Q: What does r2SCAN give for Ni2Al3 in P-3m1 (D513 structure, in shear on (10-11) along [-12-10], other stresses relaxed) (remark: the indices depend on the axes' setting, which may be turned 180° about c from the usual one)?
A: The initial shear modulus is 96 GPa.

Q: What does r2SCAN give for BP in F-43m, No. 216 (in shear on (111) along [11-2], other stresses relaxed)?
A: The initial shear modulus is 159 GPa.